a shorted capacitor of polar (Pca21) Hf0.5Zr0.5O2 (001) between Ti-ended TiN(111) electrodes, 8 cation planes thick, ordered alloy, at -1% biaxial strain, rock-salt TiN strained to fit the film, abrupt single-domain model, polarization counted from cubic fluorite, at the interface that the polarization points away from | r2SCAN+rVV10 (remark: not checked against measurements) | density of atomic contacts across the interface between film-side O and electrode-side Ti 23.2 per nm² | smallest interatomic separation between film-side O and electrode-side Ti 2.06 Å | mean interfacial bond length between film O and electrode Ti 2.15 Å | density of atomic contacts across the interface between film-side Zr and electrode-side Ti 14.2 per nm² | smallest interatomic separation between film-side Zr and electrode-side Ti 2.92 Å | mean interfacial bond length between film Zr and electrode Ti 3.47 Å
amorphous SiO₂ network averaging 1/6 OH group per Si atom (model stoichiometry Si₃₆O₇₅H₆), reaction Si-O + HF → Si-F + H-O of one molecule with one Si-O bond, local geometry of one site selected for a low transition state: Si–O 1.61 Å, Si–O–Si 130°, 4 O nearest neighbours at the attacked Si, 2 Si at the leaving O | PBE0-D3(BJ) on r2SCAN+rVV10 geometries (remark: barely checked against measurements; the glass is a bond-switching model; probably about 0.2 eV too low, to judge by coupled cluster on molecules; the attacked bond doesn't fully break) | barrier height ΔE‡ relative to the infinitely separated molecule and glass 0.60 eV | barrier to reaction from the molecule's energetically most favourable state beside the bond 1.02 eV
(110) twin boundary of monoclinic HfO₂ | DFT (r2SCAN) (remark: not checked against measurements; a lower structure may exist) | specific grain boundary energy 0.547 J/m2 | excess volume per unit area 0.09 Å
H-transfer step from adsorbed CH₃CH₂CH₂CH₂ to the Ir(211) surface, CH₃CH₂CH₂CH₂* → CH₃CH₂CH₂CH* + H* | optB88-vdW//rev-vdW-DF2 (remark: not checked against measurements) | ΔrE for separately adsorbed species -0.53 eV